Fe$_{14}$MnSi (space group Cmmm) was studied in r2SCAN, where its average volume per atom equals 11.7 Å^3/atom. Within r2SCAN, AuRaSi$_{3}$Sr (space group Fmmm) is found to have a formation energy from the elements of -0.58 eV per atom.